{"formula": "CaGe", "sg": "#63", "xc": "DFT (PBE)", "density of states within about 0.2 eV of the Fermi level [states/eV per atom]": 0.429}